Calculated properties

* strontium disilicide (SrSi2) (space group R-3m), (11-20)-oriented surface, 5.8 Å slab: PBE (remark: doubtful: it includes the strain energy of another functional's geometry) surface energy σ 0.82 J m-2
* Ti2ZrCN2 (space group I4mm), (110) surface, 4.4 Å film: PET-OMat-S (machine-learned potential) surface energy σ 1.33 J m-2
* ordered Sc0.75In0.25N (11-20) (space group R-3m), 8.1 Å slab: optB88-vdW (remark: doubtful: it includes the strain energy of another functional's geometry) surface energy σ 2.63 J m-2
* Ag2CuSn (010) (space group P21/m), 7.0 Å slab: PBEsol+D3(BJ) (remark: doubtful: it includes the strain energy of another functional's geometry) surface energy σ 1.51 J m-2
* fcc ruthenium metal (311), 6.9 Å slab: optB88-vdW (remark: doubtful: it includes the strain energy of another functional's geometry) surface energy σ 3.12 J m-2
* HfSnS4 (010) (space group Pc), 18.9 Å slab: PBEsol surface energy σ 0.54 J m-2
* rock-salt hafnium monocarbide (001) (space group Fm-3m), 20.9 Å slab: r2SCAN (remark: doubtful: it includes the strain energy of another functional's geometry) surface energy σ 1.87 J m-2; vs measured: HfC (phase not stated): mean surface energy = 2.13 J/m² (1723 K, multiphase equilibrium)
* orthorhombic tridymite (SiO2) (space group C2221), (110) surface, 13.0 Å film: PBEsol+D3(BJ) (remark: doubtful: it includes the strain energy of another functional's geometry) surface energy σ 1.72 J m-2; vs measured: SiO2 (phase not stated): mean surface energy = 0.287 J/m² (surface free energy in vacuo)
* zinc-blende aluminum nitride (110), 12.4 Å slab: LDA (remark: doubtful: it includes the strain energy of another functional's geometry) surface energy σ 2.53 J m-2
* SrCaTi2O6 (space group I-42m), (100) surface, 5.4 Å film: MACE-MPA-0+D3(BJ) (machine-learned potential) surface energy σ 1.15 J m-2
* Ni3Sn2Bi2 (001) (space group C2/m), 10.5 Å slab: PET-OMat-S (machine-learned potential) surface energy σ 0.48 J m-2
* Sc3In2AlN6 (space group C2/m), (100) surface, 13.5 Å film: PBE surface energy σ 0.74 J m-2